RhCl(PF3)2 adsorbed on Rh(111) already carrying 5.1 H adatoms per square nanometre, surface cell area 1.57 nm²
functional: rev-vdW-DF2
remark: it may split as it lands
minimum Rh-Rh bond length between adsorbate and surface: 2.53 Å
closest Cl(ads)–Rh(surf) contact: 2.38 Å
closest P(ads)–Rh(surf) contact: 2.23 Å
adsorbate Rh–Cl bond length: 2.40 Å
longest Rh–P bond in the adsorbed species: 2.42 Å
longest F–P bond in the adsorbed species: 1.65 Å